[r²SCAN shifted to the HSE06 gap] Rb2ZrI6O18 [R-3]: lowest photon energy with direct absorption coefficient α_dir ≥ 1 μm⁻¹ = 4.98 eV, calculated E_onset − Eg = 0.26 eV, lowest photon energy with direct absorption coefficient α_dir ≥ 10 μm⁻¹ = 5.00 eV, α at 589 nm (direct transitions only) = 0.00 per μm, limiting efficiency of a 0.5-micrometre-thick solar cell based on the direct absorption spectrum = 0.0 %
[r²SCAN+rVV10] AuSr4N2 [Cmcm]: Au 5d orbital occupancy per atom = 9.9, DOS-weighted average of E − EF over occupied Au 5d states = -4.98 eV, N 2p orbital occupancy per atom = 4.8, DOS-weighted average of E − EF over occupied N 2p states = -1.52 eV
[r²SCAN+rVV10] C12H5Cl5 [P-1]: closest C–H contact distance = 1.08 Å, shortest C–C distance = 1.38 Å, closest C–Cl contact distance = 1.71 Å
[r2SCAN meta-GGA] AlTi3C2 MAX phase: optical reflectivity R at 450 nm = 49 %, optical reflectivity R at 550 nm = 45 %, optical reflectivity R at 633 nm = 47 %, optical reflectivity R at 650 nm = 47 %
[r2SCAN meta-GGA] GaIn8Ca2 [P4/mmm]: bulk modulus = 43 GPa
[r2SCAN meta-GGA] Zr3Sc2Sb3 [P6_3/mcm]: Sb 5p orbital occupancy per atom = 3.7, DOS-weighted average of E − EF over occupied Sb 5p states = -3.87 eV
[r²SCAN+U+rVV10] SrCo2Cl6 [C2/c]: mean local plus induced spin moment per Co atom = 3 μ_B
[r2SCAN meta-GGA] AlPd6Ba2Ge [C2/m]: cell volume per atom = 21.9 Å^3/atom
[r²SCAN+U+rVV10 shifted to the HSE06 gap] MnCu2K2Cl6 [C2/m]: lowest photon energy with direct absorption coefficient α_dir ≥ 1 μm⁻¹ = 3.88 eV, calculated E_onset − Eg = 0.25 eV, lowest photon energy with direct absorption coefficient α_dir ≥ 10 μm⁻¹ = 4.45 eV, α at 589 nm (direct transitions only) = 0.00 per μm, limiting efficiency of a 0.5-micrometre-thick solar cell based on the direct absorption spectrum = 0.2 %
[r2SCAN meta-GGA] Sr12Ag6In [Im-3]: ε2^inter(3 eV) = 4.8, ε2^inter(5 eV) = 2.3
[r²SCAN+U] W2AlFeO8 [P-1]: calculated dE_g^dir/d ln V = -0.84 eV, volume dependence of the magnetic moment, ∂ln m/∂ln V = 0.21, incompressibility K = 223 GPa
[r2SCAN meta-GGA] NpCaSr2O6 [P2_1/c]: rigidity modulus = 52.7 GPa, elastic modulus = 136 GPa, Poisson's ratio = 0.29, density = 6.05 g/cm^3, incompressibility K = 111 GPa, A^U = 0.12
[r2SCAN meta-GGA] DyKGe2O6 [C2/c]: energy offset between the first and second valence bands = 0.03 eV
[r2SCAN meta-GGA] Dy5S7 [C2/m]: L* value = 46, a* = 0.00, yellowness (b*) = -9, chroma C* = 9
[r²SCAN+U] NpBrCl2 [Cc]: ⟨q_Bader⟩(Np) = 2.09 e, ⟨q_Bader⟩(Br) = -0.66 e, ⟨q_Bader⟩(Cl) = -0.71 e
[r2SCAN meta-GGA] Gd3BS6 [Cmc21]: largest local spin moment inside an integration sphere = 6.96 μ_B, stabilization energy of the best altermagnetic state over the best competing magnetic state = -0.3 meV per magnetic atom
[r2SCAN meta-GGA] Ru2SbTe3 [Pm]: calculated electronic band gap = 0.00 eV
[r²SCAN+rVV10] IrCr2Te6 [C2/m]: calculated band gap in the presence of spin-orbit coupling = 0.00 eV
[r2SCAN meta-GGA] La7Li8Ge10 [Cmmm]: resistivity–mean free path product along the worst axis = 173 ×10⁻¹⁶ Ω m²
[r²SCAN+rVV10] InRb2CsCl6 [P2_1/c]: In 5p orbital occupancy per atom = 1.4, Cl 3p orbital occupancy per atom = 5.6, occupied Cl 3p band center relative to the valence band maximum = -0.88 eV
[r2SCAN meta-GGA] Pd12Ag3Sb [P4/mmm]: magnetization M = 0.05 μB per atom
[r2SCAN meta-GGA] SnMo3V4 [P4/mmm]: calculated band gap in the presence of spin-orbit coupling = 0.00 eV
[r2SCAN meta-GGA] RhCo2Mo [Cmcm]: magnitude of CQ(Co) = 21.6 MHz, highest pure quadrupole resonance frequency of cobalt = 4.16 MHz, rhodium electric field gradient (Vzz) = -1.56 ×10²¹ V/m², electric field gradient asymmetry η at the rhodium nucleus = 0.78
[r2SCAN meta-GGA] Fe2YLaGe4 [Pm]: largest local spin moment inside an integration sphere = 2.09 μ_B
[r2SCAN meta-GGA] Ni4Y [C2/m]: N(EF) = 0.79 per eV per atom
[HSE06 hybrid DFT] ReRbCsO4 [I-4]: maximum absolute site-projected moment within Re spheres = 0.29 μ_B
[r2SCAN meta-GGA] InHo2 [P6_3/mmc]: local magnetic moment on In excluding 4f moments = -0.04 μ_B
[r²SCAN+rVV10] Sn2Te3 [Pnma]: electron density-of-states effective mass = 1.8 mₑ, electron effective density of states (Nc) at 300 K = 5.9e+19 cm^-3, energy separation between the two lowest conduction bands = 0.00 eV, valence-band hole effective mass = 0.27 mₑ, valence band DOS mass = 0.69 mₑ, NV (300 K) = 1.4e+19 cm^-3
[r²SCAN+rVV10] ZnInAlTeSe3 [P1]: electron effective mass along an axis tilted 10 degrees from [11−1] = 0.17 mₑ, electron effective mass along an axis tilted 8 degrees from [1−10] = 0.21 mₑ, conduction-band effective mass at 20° from the normal to the (001) plane = 0.23 mₑ
[r2SCAN meta-GGA] LaLi2NaAs2 [P-3m1]: ⟨q_Bader⟩(Na) = 0.79 e, ⟨q_Bader⟩(Li) = 0.86 e, ⟨q_Bader⟩(La) = 1.67 e, ⟨q_Bader⟩(As) = -2.08 e
[r²SCAN+U] FeY2SbO7 [Imma]: first-order pressure coefficient of the electronic gap = 0.3 meV/GPa, calculated bandgap volume deformation potential αV = -0.05 eV, calculated dE_g^dir/d ln V = 0.34 eV, volume dependence of the magnetic moment, ∂ln m/∂ln V = 0.05, incompressibility K = 188 GPa
[r2SCAN meta-GGA] Ga2Cu2MgSc [P-3m1]: ε2^inter(0.5 eV) = 52, ε2^inter(0.75 eV) = 27, ε2^inter(1 eV) = 17, ε2^inter(1.25 eV) = 15, ε2^inter(1.5 eV) = 15, ε2^inter(2 eV) = 14